Calculated properties

Formula & System & Method & Remark & Thermodynamically stable charge state for all Fermi levels in the gap of amorphous ZrO2 [e] \\
\hline
V_O with added F near the a-ZrO2/a-Al2O3 interface & a-ZrO2 side of interface 1, d = 1.8 Å & hybrid DFT (HSE06) & one site in one model; shallow levels aren't counted & 1 \\